Simulation summary

crystal	symmetry	method	bulk modulus [GPa]
Y<sub>2</sub>Ag<sub>5</sub>PtP<sub>2</sub>	Fmm2, #42	PET-MAD-S 1.6 (machine-learned potential)	81